First-principles data

Within r²SCAN molecular dynamics, the recoil ejection of SO3 from the surface of monolayer of MoS2, then modified (added O: 5.7 per nm²) (kick along the outward normal to the group SO3 as a whole with ligands that it shared with its neighbours, which has 1 S-Mo, 1 S-O and 1 O-Mo bonds to the surface and whose S lies 1.18 Å below the highest atom, 1.40 nm² cell at 0 K, one trajectory after a recoil of 3.903 eV) (remark: may be off, as the trajectory didn't conserve energy well) is found to have a largest displacement in the slab (as the SO3 comes clear) of 1.07 Å.
The recoil ejection of TiF from the surface of initially bare TiN(100), then modified (added F: 2.8 per nm²) (kick along the outward normal to the group TiF as a whole, which has 5 Ti-N bonds to the surface and whose Ti lies 1.82 Å below the highest atom, 0.71 nm² cell at 0 K, one trajectory after a recoil of 8.526 eV) was studied in r²SCAN molecular dynamics, where its largest displacement in the slab (as the TiF comes clear) equals 0.38 Å.